DFT results

monoclinic Ag2SiTe3 [Cc, #9], point defect V_{Te}, Wyckoff position 4a (0.39, 0.42, 0.11) by r2SCAN+rVV10 with HSE06 band edges → number of unpaired electrons per defect of charge 0 0.00, number of unpaired electrons per defect of charge -1 1